Relaxed structures from a DFT study of the reaction SiH3CH3(g) → SiH2CH3* + H* (dissociative adsorption; SiH2CH3 goes to the P atom and H to the Ge atom) at the two atoms of one dimer (bare Ge and bare P) on clean Ge(001)-2×1

They can include metastable forms and reference structures, such as a clean host or a free molecule. Learned potentials proposed many of the starting structures, and made any amorphous part.

A slab (CGe111H38PSi, net moment 1 μB), relaxed in r2SCAN+rVV10 with the first 64 atoms held:
152
Lattice="16.001 0 0 0 16.001 0 0 0 27.5" pbc="T T F"
H 2 0.829 6
H 6 0.829 6
H 10.001 0.829 6
H 14.001 0.829 6
H 2 3.171 6
H 6 3.171 6
H 10.001 3.171 6
H 14.001 3.171 6
H 2 4.829 6
H 6 4.829 6
H 10.001 4.829 6
H 14.001 4.829 6
H 2 7.171 6
H 6 7.171 6
H 10.001 7.171 6
H 14.001 7.171 6
H 2 8.83 6
H 6 8.83 6
H 10.001 8.83 6
H 14.001 8.83 6
H 2 11.172 6
H 6 11.172 6
H 10.001 11.172 6
H 14.001 11.172 6
H 2 12.83 6
H 6 12.83 6
H 10.001 12.83 6
H 14.001 12.83 6
H 2 15.172 6
H 6 15.172 6
H 10.001 15.172 6
H 14.001 15.172 6
Ge 2 2 7
Ge 6 2 7
Ge 10.001 2 7
Ge 14.001 2 7
Ge 2 6 7
Ge 6 6 7
Ge 10.001 6 7
Ge 14.001 6 7
Ge 2 10.001 7
Ge 6 10.001 7
Ge 10.001 10.001 7
Ge 14.001 10.001 7
Ge 2 14.001 7
Ge 6 14.001 7
Ge 10.001 14.001 7
Ge 14.001 14.001 7
Ge 0 2 8.414
Ge 4 2 8.414
Ge 8.001 2 8.414
Ge 12.001 2 8.414
Ge 0 6 8.414
Ge 4 6 8.414
Ge 8.001 6 8.414
Ge 12.001 6 8.414
Ge 0 10.001 8.414
Ge 4 10.001 8.414
Ge 8.001 10.001 8.414
Ge 12.001 10.001 8.414
Ge 0 14.001 8.414
Ge 4 14.001 8.414
Ge 8.001 14.001 8.414
Ge 12.001 14.001 8.414
Ge 4.066 0 9.826
Ge 7.995 0.001 9.831
Ge 12.046 0 9.837
Ge 15.983 0 9.83
Ge 4.019 4.001 9.827
Ge 7.942 3.999 9.822
Ge 12.025 3.996 9.814
Ge 15.941 4.003 9.828
Ge 4.058 8.001 9.824
Ge 7.97 8.001 9.808
Ge 12.047 8.001 9.821
Ge 15.994 8.001 9.819
Ge 4.019 11.999 9.828
Ge 7.941 12.003 9.823
Ge 12.022 12.003 9.817
Ge 15.94 11.998 9.829
Ge 2.033 -0.001 11.146
Ge 1.973 3.999 11.148
Ge 9.986 3.966 11.123
Ge 10.003 8.001 11.127
Ge 1.973 12 11.148
Ge 9.983 12.03 11.13
Ge 10.023 0.001 11.188
Ge 2.031 7.999 11.151
Ge 6.035 0 11.332
Ge 14.02 0 11.336
Ge 5.978 3.997 11.336
Ge 13.968 3.999 11.336
Ge 6.027 8 11.327
Ge 14.028 8 11.306
Ge 5.978 12.003 11.338
Ge 13.967 12.002 11.336
Ge 2.004 1.999 12.537
Ge 2.005 5.998 12.538
Ge 9.989 5.974 12.453
Ge 2.003 10.001 12.538
Ge 9.982 10.022 12.469
Ge 2.006 14 12.535
Ge 10.004 2.013 12.565
Ge 10.008 13.99 12.561
Ge 6.015 1.998 12.8
Ge 13.998 2.003 12.801
Ge 6.009 6.006 12.794
Ge 14.019 6.021 12.782
Ge 6.009 9.994 12.797
Ge 14.018 9.98 12.781
Ge 6.014 14.004 12.802
Ge 13.999 13.999 12.803
Ge 11.869 6.094 14.028
Ge 11.87 9.911 14.033
Ge 3.92 1.871 14.126
Ge 11.911 1.908 14.141
Ge 0.09 2.126 14.128
Ge 8.142 5.814 14.07
Ge 0.094 5.866 14.138
Ge 3.919 6.126 14.136
Ge 3.916 9.877 14.135
Ge 0.091 10.13 14.139
Ge 8.134 10.189 14.095
Ge 0.093 13.871 14.127
Ge 3.92 14.134 14.128
Ge 11.913 14.1 14.14
Ge 8.093 2.137 14.156
Ge 8.099 13.874 14.151
Ge 9.004 0.004 14.896
Ge 3.02 3.996 14.921
Ge 0.984 7.998 14.912
Ge 8.947 7.997 14.854
Ge 3.019 12.009 14.923
Ge 0.991 15.999 14.914
Ge 11.015 4.013 15.018
Ge 11.026 11.995 15.026
P 11.277 8.001 15.346
Ge 3.379 0.003 15.74
Ge 11.37 0.003 15.722
Ge 0.628 3.992 15.748
Ge 3.363 7.999 15.738
Ge 0.627 12.006 15.746
Ge 8.609 4.021 15.78
Ge 8.622 12.001 15.783
H 6.356 6.83 16.759
H 8.466 7.966 16.814
H 6.107 9.876 16.795
Si 7.147 7.78 17.576
C 6.336 9.437 17.768
H 5.396 9.323 18.313
H 6.977 10.131 18.313
H 7.542 7.161 18.863

A slab (CGe111H38PSi, net moment 1 μB), relaxed in r2SCAN+rVV10 with the first 64 atoms held:
152
Lattice="16.001 0 0 0 16.001 0 0 0 27.5" pbc="T T F"
H 2 0.829 6
H 6 0.829 6
H 10.001 0.829 6
H 14.001 0.829 6
H 2 3.171 6
H 6 3.171 6
H 10.001 3.171 6
H 14.001 3.171 6
H 2 4.829 6
H 6 4.829 6
H 10.001 4.829 6
H 14.001 4.829 6
H 2 7.171 6
H 6 7.171 6
H 10.001 7.171 6
H 14.001 7.171 6
H 2 8.83 6
H 6 8.83 6
H 10.001 8.83 6
H 14.001 8.83 6
H 2 11.172 6
H 6 11.172 6
H 10.001 11.172 6
H 14.001 11.172 6
H 2 12.83 6
H 6 12.83 6
H 10.001 12.83 6
H 14.001 12.83 6
H 2 15.172 6
H 6 15.172 6
H 10.001 15.172 6
H 14.001 15.172 6
Ge 2 2 7
Ge 6 2 7
Ge 10.001 2 7
Ge 14.001 2 7
Ge 2 6 7
Ge 6 6 7
Ge 10.001 6 7
Ge 14.001 6 7
Ge 2 10.001 7
Ge 6 10.001 7
Ge 10.001 10.001 7
Ge 14.001 10.001 7
Ge 2 14.001 7
Ge 6 14.001 7
Ge 10.001 14.001 7
Ge 14.001 14.001 7
Ge 0 2 8.414
Ge 4 2 8.414
Ge 8.001 2 8.414
Ge 12.001 2 8.414
Ge 0 6 8.414
Ge 4 6 8.414
Ge 8.001 6 8.414
Ge 12.001 6 8.414
Ge 0 10.001 8.414
Ge 4 10.001 8.414
Ge 8.001 10.001 8.414
Ge 12.001 10.001 8.414
Ge 0 14.001 8.414
Ge 4 14.001 8.414
Ge 8.001 14.001 8.414
Ge 12.001 14.001 8.414
Ge 4.066 -0.001 9.825
Ge 12.052 0 9.833
Ge 15.981 0.001 9.831
Ge 4.018 4.002 9.83
Ge 7.942 4 9.824
Ge 12.018 3.998 9.822
Ge 15.933 4.003 9.83
Ge 4.06 8 9.824
Ge 7.974 8.002 9.81
Ge 12.05 7.999 9.821
Ge 15.992 8 9.82
Ge 4.016 12 9.825
Ge 7.933 12.003 9.816
Ge 12.028 12.004 9.811
Ge 15.939 11.999 9.826
Ge 7.996 15.999 9.83
Ge 2.033 0.002 11.143
Ge 1.968 3.999 11.146
Ge 9.978 3.969 11.136
Ge 2.032 7.999 11.149
Ge 10.008 7.984 11.128
Ge 1.97 12.002 11.145
Ge 9.981 12.032 11.106
Ge 10.029 0.01 11.176
Ge 6.036 0.002 11.329
Ge 14.02 0.011 11.342
Ge 5.979 3.999 11.337
Ge 13.965 3.999 11.345
Ge 6.03 7.996 11.327
Ge 14.028 7.988 11.311
Ge 5.974 12.005 11.334
Ge 13.968 12.002 11.336
Ge 9.978 10.026 12.442
Ge 2.005 2 12.539
Ge 2.004 5.999 12.54
Ge 9.994 5.973 12.489
Ge 2.001 10.002 12.534
Ge 2.001 14.002 12.532
Ge 9.993 13.988 12.541
Ge 10.031 2.006 12.569
Ge 6.027 1.997 12.796
Ge 13.978 2.006 12.821
Ge 6.026 6.006 12.801
Ge 13.998 6.017 12.801
Ge 6.003 9.997 12.786
Ge 14.023 9.976 12.775
Ge 6.009 14.004 12.797
Ge 14 14.002 12.796
Ge 11.871 9.891 14.021
Ge 3.93 1.872 14.122
Ge 0.085 2.133 14.127
Ge 8.105 2.153 14.147
Ge 8.143 5.787 14.111
Ge 0.089 5.866 14.139
Ge 11.854 6.038 14.063
Ge 3.928 6.13 14.13
Ge 3.917 9.879 14.131
Ge 0.094 10.126 14.14
Ge 8.135 10.186 14.064
Ge 0.09 13.876 14.128
Ge 8.093 13.878 14.144
Ge 3.917 14.138 14.127
Ge 11.911 14.125 14.133
Ge 11.892 1.975 14.164
Ge 0.989 0.008 14.914
Ge 9.011 0.017 14.895
Ge 3.031 3.998 14.917
Ge 0.991 7.993 14.921
Ge 8.948 7.999 14.871
Ge 3.016 12.01 14.915
Ge 10.993 12.002 14.962
P 11.288 8 15.337
Ge 11.157 4.032 15.352
Ge 3.38 0.007 15.738
Ge 11.381 0.027 15.71
Ge 0.64 3.994 15.746
Ge 3.38 8.003 15.736
Ge 0.624 12.007 15.745
Ge 8.617 3.984 15.819
Ge 8.596 11.989 15.756
H 8.399 8.266 16.699
H 6.373 6.08 17.041
H 9.342 6.368 17.845
C 6.549 6.663 17.946
Si 8.261 7.371 17.947
H 5.794 7.449 18.005
H 6.422 5.996 18.802
H 8.524 8.317 19.058

A slab (CGe111H38PSi, net moment 1 μB), relaxed in r2SCAN+rVV10 with the first 64 atoms held:
152
Lattice="16.001 0 0 0 16.001 0 0 0 27.5" pbc="T T F"
H 2 0.829 6
H 6 0.829 6
H 10.001 0.829 6
H 14.001 0.829 6
H 2 3.171 6
H 6 3.171 6
H 10.001 3.171 6
H 14.001 3.171 6
H 2 4.829 6
H 6 4.829 6
H 10.001 4.829 6
H 14.001 4.829 6
H 2 7.171 6
H 6 7.171 6
H 10.001 7.171 6
H 14.001 7.171 6
H 2 8.83 6
H 6 8.83 6
H 10.001 8.83 6
H 14.001 8.83 6
H 2 11.172 6
H 6 11.172 6
H 10.001 11.172 6
H 14.001 11.172 6
H 2 12.83 6
H 6 12.83 6
H 10.001 12.83 6
H 14.001 12.83 6
H 2 15.172 6
H 6 15.172 6
H 10.001 15.172 6
H 14.001 15.172 6
Ge 2 2 7
Ge 6 2 7
Ge 10.001 2 7
Ge 14.001 2 7
Ge 2 6 7
Ge 6 6 7
Ge 10.001 6 7
Ge 14.001 6 7
Ge 2 10.001 7
Ge 6 10.001 7
Ge 10.001 10.001 7
Ge 14.001 10.001 7
Ge 2 14.001 7
Ge 6 14.001 7
Ge 10.001 14.001 7
Ge 14.001 14.001 7
Ge 0 2 8.414
Ge 4 2 8.414
Ge 8.001 2 8.414
Ge 12.001 2 8.414
Ge 0 6 8.414
Ge 4 6 8.414
Ge 8.001 6 8.414
Ge 12.001 6 8.414
Ge 0 10.001 8.414
Ge 4 10.001 8.414
Ge 8.001 10.001 8.414
Ge 12.001 10.001 8.414
Ge 0 14.001 8.414
Ge 4 14.001 8.414
Ge 8.001 14.001 8.414
Ge 12.001 14.001 8.414
Ge 4.067 0 9.825
Ge 7.996 0.002 9.831
Ge 12.051 0 9.835
Ge 15.981 -0.001 9.832
Ge 4.017 4.001 9.826
Ge 7.933 3.998 9.816
Ge 12.027 3.997 9.812
Ge 15.94 4.003 9.826
Ge 4.061 8 9.824
Ge 7.973 7.999 9.81
Ge 12.051 8.001 9.82
Ge 15.994 8.001 9.82
Ge 4.019 11.999 9.83
Ge 7.941 12.003 9.823
Ge 12.02 12.003 9.821
Ge 15.934 11.999 9.829
Ge 1.971 3.999 11.146
Ge 9.979 3.968 11.107
Ge 2.033 8.003 11.148
Ge 10.008 8.016 11.128
Ge 1.968 12.001 11.145
Ge 9.978 12.034 11.132
Ge 2.034 15.999 11.144
Ge 10.028 15.989 11.181
Ge 5.976 3.997 11.336
Ge 13.969 3.999 11.335
Ge 6.031 8.004 11.328
Ge 14.029 8.012 11.309
Ge 5.979 12.002 11.336
Ge 13.966 12.003 11.343
Ge 6.036 15.996 11.331
Ge 14.019 15.99 11.341
Ge 9.974 5.975 12.443
Ge 2.002 1.998 12.534
Ge 9.993 2.013 12.544
Ge 2.003 6 12.533
Ge 2.006 10.002 12.54
Ge 9.997 10.03 12.482
Ge 2.005 14 12.537
Ge 10.029 13.991 12.574
Ge 6.009 1.996 12.796
Ge 14.002 1.999 12.795
Ge 6.006 6.005 12.793
Ge 14.028 6.025 12.775
Ge 6.025 9.996 12.798
Ge 14.003 9.985 12.795
Ge 6.028 14.001 12.802
Ge 13.978 13.995 12.821
Ge 11.873 6.107 14.015
Ge 3.918 1.868 14.128
Ge 11.914 1.877 14.134
Ge 0.09 2.123 14.129
Ge 8.092 2.119 14.146
Ge 8.137 5.818 14.078
Ge 0.098 5.876 14.141
Ge 3.917 6.13 14.133
Ge 3.928 9.877 14.128
Ge 11.859 9.975 14.052
Ge 0.089 10.132 14.138
Ge 8.144 10.216 14.099
Ge 0.085 13.866 14.126
Ge 3.927 14.132 14.123
Ge 8.107 13.839 14.158
Ge 11.892 14.022 14.165
Ge 3.018 3.996 14.915
Ge 0.999 8.008 14.923
Ge 8.948 8.012 14.869
Ge 3.026 12.006 14.917
Ge 0.989 15.992 14.914
Ge 9.011 15.98 14.897
Ge 10.995 3.998 14.964
P 11.293 8.008 15.313
Ge 11.168 11.968 15.367
Ge 0.625 3.993 15.744
Ge 3.389 8.006 15.742
Ge 0.633 12.005 15.746
Ge 3.38 15.998 15.739
Ge 11.383 15.972 15.707
Ge 8.598 4.004 15.763
Ge 8.618 11.992 15.819
H 8.385 8.014 16.71
H 10.681 9.576 17.953
H 9.777 6.626 18.094
Si 8.939 7.844 18.141
C 9.842 9.387 18.624
H 9.177 10.251 18.599
H 7.712 7.605 18.939
H 10.233 9.281 19.638
